First-principles data

We ran DFT-PBEsol on a neutral rhodium vacancy defect (next to 10 Rh and 2 Ru) in monoclinic Rh7Ru5 in P2/m, #10 (supercell of 24 atoms) and found that its density of states within about 0.4 eV of the Fermi level is 1.118 states/eV per atom.
We ran DFT-PBEsol on tetragonal Ru2ZrSi2 in I4/mmm, #139 and found that its density of states within about 0.4 eV of the Fermi level is 0.465 states/eV per atom.
We ran OFR2 on a neutral titanium vacancy defect (next to 5 C and 1 N) in tetragonal NbTiCN in P4mm, #99 (supercell of 32 atoms) and found that its density of states within about 0.4 eV of the Fermi level is 0.353 states/eV per atom.
We ran DFT-HSE06 on Hf2Si in I4/mcm and found that its density of states within about 0.4 eV of the Fermi level is 0.300 states/eV per atom.
We ran DFT-r2SCAN on A15 AuV3 and found that its density of states within about 0.4 eV of the Fermi level is 1.332 states/eV per atom.
When monoclinic Ti3HfC2N2 in C2/m, #12 is calculated with r²SCAN+SOC, the density of states within about 0.4 eV of the Fermi level is 0.325 states/eV per atom.
When hexagonal Sn6Nb6Sr in P6/mmm, #191 is calculated with DFT-HSE06, the density of states within about 0.4 eV of the Fermi level is 0.385 states/eV per atom.
When Bi substituting for Ti in TiRh3 in Pm-3m (1 in 8) is calculated with MS0, the density of states within about 0.4 eV of the Fermi level is 0.734 states/eV per atom.
When scandium-site titanium in tetragonal Pt2Hf2Sc in P4/mbm, #127 (1 out of 6) is calculated with SG4, the density of states within about 0.4 eV of the Fermi level is 0.935 states/eV per atom.
We ran HSEsol on trigonal Al2VTi3C2 in P-3m1, #164 and found that its density of states within about 0.4 eV of the Fermi level is 0.285 states/eV per atom.
When tetragonal BiTi3 in I4/mcm, #140 is calculated with DFT (LDA), the density of states within about 0.4 eV of the Fermi level is 1.117 states/eV per atom.
When tetragonal PtRhMo2 in P4/mmm, #123 is calculated with r²SCAN-L, the density of states within about 0.4 eV of the Fermi level is 0.755 states/eV per atom.
We ran DFT-PBEsol on the neutral nitrogen self-interstitial in trigonal Al4Ga2N5P in P3m1, #156 (supercell of 36 atoms) and found that its density of states within about 0.4 eV of the Fermi level is 0.082 states/eV per atom.
When K substituting for La (14-fold site) in La4YCu5 in P4/mmm (12.5% K) is calculated with r²SCAN+rVV10, the density of states within about 0.4 eV of the Fermi level is 0.831 states/eV per atom.
When cubic NiCu3Te4 in P-43m, #215 is calculated with DFT-r2SCAN, the density of states within about 0.4 eV of the Fermi level is 0.709 states/eV per atom.
When a neutral strontium vacancy defect (8-fold site) in tetragonal Ti2Sr2O5 in P4/mmm, #123 (supercell of 36 atoms) is calculated with DFT-PBEsol, the density of states within about 0.4 eV of the Fermi level is 0.374 states/eV per atom.